r2SCAN+D3(BJ) predicts that the (11-20) surface of Cd2Hg2SeTe3 in R3m (9.3 Å film) (remark: doubtful: it includes the strain energy of another functional's geometry) has a surface formation energy of 0.29 J/m². r2SCAN gives the (0 0 1) Ru₂Rh surface in Cmcm (film 10.7 angstroms in thickness) a density of states within about 0.2 eV of the Fermi energy of 1.289 states/eV per atom. optB86b-vdW predicts that a two-dimensional (2D) nanosheet of ordered GeS₀.₅Se₀.₅ in Pmc2₁ (N = 3 layers) (remark: doubtful) has an electron affinity χ of 3.60 eV. PET-OMat-S (machine-learned potential) predicts that the (0 1 0) TiNbGe₂ surface in Cmmm (film 9.4 angstroms in thickness) has a surface formation energy of 0.90 J/m². PBE+D3(BJ) gives a two-dimensional (2D) nanosheet of PbTiBr₆ in R3 (1 ML) an energy of cleavage of 0.21 J/m². optB88-vdW predicts that Zr2TiNb3 in P-6m2 has a density of states within about 0.4 eV of the Fermi energy of 1.357 states/eV per atom. PBEsol predicts that a Zr substitutional on vanadium in ordered HfVGe₀.₅Si₀.₅ in P4mm (substitution level 1/8) has a unit-cell parameter a of 3.667 angstrom, a unit cell dimension c of 7.227 angstrom, a mean dopant–neighbour distance over the 8 closest atoms of 2.670 angstrom and a per-atom volume change ΔV/V0 of 2.519 %. MACE-MPA-0 (machine-learned potential) predicts that a neutral native C interstitial in CsNC in Amm2 (relative to the pure elements, supercell of 36 atoms) has a ΔEf of 0.54 eV. PET-OMat-S (machine-learned potential) gives an Au substitutional on Zn in Ag₂Zn in I4/mmm (substitution level 1/9) a substitutional energy of -0.15 eV. PBE predicts that the (100) surface of NiFe in P4/nmm (5.0 Å film) has a density of states within about 0.2 eV of the Fermi energy of 1.391 states/eV per atom, a spin polarization around the Fermi energy of -71.66 % and a largest local spin magnetic moment μ_spin of 2.848 Bohr magnetons. PBE+D3(BJ) gives a two-dimensional (2D) nanosheet of LiTa₂S₄ in P-3m1 (1 ML) a density of states within about 0.2 eV of the Fermi energy of 0.362 states/eV per atom. PBE predicts that LaB₆ (lanthanum hexaboride) in Pm-3m has a density of states within about 0.2 eV of the Fermi energy of 0.133 states/eV per atom.